Calculated properties

Formula	Space group	Case	Method	Remark	Result
gaseous TiO(OH)⁺	-	singlet, cation of: hydroxooxotitanium	ωB97X-D3(BJ)	-	shortest central atom–ligand distance d(Ti–O) 1.553 Å; longest Ti(center)–O(ligand) distance 1.742 Å; angle subtended at Ti by two O atoms 110 °
gaseous [Ti(OH)4]2	-	-	PBE0-D3(BJ)	-	minimum Ti-O distance from the central atom to a ligand 1.799 Å; maximum Ti-O distance between the central atom and its ligands 2.061 Å; central Ti atomic charge from intrinsic atomic orbitals 1.60 e; Bader partial charge on the Ti centre 2.40 e; central atom–central atom distance 3.289 Å
strontium titanium oxide (SrTiO₃)	Pm3̄m	cubic perovskite structure, in tension along [100], other stresses relaxed	DFT-r2SCAN	in r2SCAN the structure is unstable, or nearly so, even before it's strained	shortest Ti–O bond length at peak stress among bonds present in the unstrained crystal 1.89 Å; length of the longest original Ti–O bond at the stress maximum 2.39 Å; shortest Sr–O bond length at peak stress among bonds present in the unstrained crystal 2.67 Å; length of the longest original Sr–O bond at the stress maximum 3.05 Å
gaseous Ti(OMe)4⁺	-	doublet, cation of: tetramethoxotitanium	ωB97X-D3(BJ)	-	shortest central atom–ligand distance d(Ti–O) 1.740 Å; longest Ti(center)–O(ligand) distance 2.070 Å; O-Ti-O bond angle (min.) 102 °; maximum O–Ti–O valence angle 115 °
gaseous Ti(OMe)4(OMe2)	-	-	PBE0-D3(BJ)	-	minimum Ti-O distance from the central atom to a ligand 1.798 Å; maximum Ti-O distance between the central atom and its ligands 2.376 Å; central Ti atomic charge from intrinsic atomic orbitals 1.52 e; Bader partial charge on the Ti centre 2.34 e
gaseous Ti(OMe)3(OSiMe3)	-	-	PBE0-D3(BJ)	-	minimum Ti-O distance from the central atom to a ligand 1.787 Å; maximum Ti-O distance between the central atom and its ligands 1.807 Å; central Ti atomic charge from intrinsic atomic orbitals 1.51 e; Bader partial charge on the Ti centre 2.33 e